DFT results

Within HSE06+D3(BJ), Si replacing Sb in PoSbI [#12] (1-in-12 replacement) is found to have a substitutional energy of 1.29 eV. The (10-10) surface of YNi4Ga2Al [R-3m] (5.8 Å film) was studied in DFT-r2SCAN, where its surface energy per unit area equals 1.81 J m⁻². Within r2SCAN+D3(BJ), HfSbTe4 [#12] is found to have a lattice parameter a of 15.12 Å, a unit-cell edge length b of 3.932 Å, a lattice parameter c of 7.373 Å, a crystal density of 7.002 g/cm³, a mean nearest-neighbor separation of 2.905 Å and an angle β between the conventional lattice vectors a and c of 118.7 degrees. Within HSEsol, the (11-20) surface of TiCuAl [P-6m2] (4.2 Å film) is found to have a calculated band gap of 0.00 eV. A neutral As monovacancy (site 1 of 2) in In3N2As [#8] (36-atom host supercell, chemical potentials taken from the elemental phases) was studied in PET-OMAD-S (machine-learned potential), where its energy of formation equals 0.83 eV. C replacing B (site 2 of 2) in NiCo5B2 [#31] (1-in-8 replacement) was studied in PET-OMat-S (machine-learned potential), where its substitutional energy equals 1.20 eV. Within DFT-PBEsol, CuPdCo2O [#123] is found to have a density of states within about 0.4 eV of the Fermi energy of 1.054 states/eV per atom, a spin polarization P close to the Fermi level of -75.54 % and a maximum spin magnetic moment on a single atom of 1.307 μ_B. AlInGa2PSb3 [Pm] was studied in MACE-MPA-0 (machine-learned potential), where its cell volume per atom equals 28.9 Å³ per atom. Within r2SCAN-L, Se replacing Cu in copper metasilicate [#51] (1-in-8 replacement) (remark: not the ground state) is found to have a net spin magnetic moment per cell of 7 μ_B and a maximum spin magnetic moment on a single atom of 0.683 μ_B. In2Y6N [#225] was studied in vdW-DF2, where its density of states within about 0.2 eV of the Fermi energy equals 0.783 states/eV per atom. Within DFT-PBEsol, As replacing Si (site 3 of 3) in PtIr3Y2Si4 [#21] (1-in-12 replacement) is found to have a substitutional energy of 0.87 eV. Within DFT-HSE06, Sn substituting for In (site 2 of 3) in In3Ga3AlSb7 [Cm] (1 in 9) is found to have a calculated maximum bandgap in the neighbourhood of the Fermi energy of 0.450 eV and a calculated ε(lowest unoccupied) − ε(highest occupied) of 0.000 eV.